We ran RPBE on rescaled r2SCAN geometries on an isolated [111] nanowire with a diameter of 0.57 nm, made of iridium [Fm-3m, No. 225] (12-atom repeat unit) (remark: this method missed its lab check on elements' work functions) and found that its work function Φ is 4.89 eV.
We ran r2SCAN+rVV10 on the ligand transfer F* + TiCl4 → Cl* + TiFCl3, which hands Cl to a top Zr atom (originally bonded to 5 F and 3 O) on F-covered monoclinic ZrO2(-111), 18.0 F atoms/nm² (cell area 1.33 nm²) (remark: the starting site has a lower form; the surface is metastable, as it has a lower form) and found that its TS Bader partial charge on the reacting Zr atom is 2.76 e, its TS Bader partial charge on the reacting F atom is -0.71 e, its TS Bader partial charge on the reacting Ti atom is 2.12 e and its TS Bader partial charge on the reacting Cl atom is -0.65 e.